DFT results

Q: What does DFT (r2SCAN) give for orthorhombic Mo6W5Zr [Immm]?
A: The imaginary part of the dielectric constant due to interband transitions at 3 eV is 23 and the imaginary part of the dielectric constant due to interband transitions at 5 eV is 21.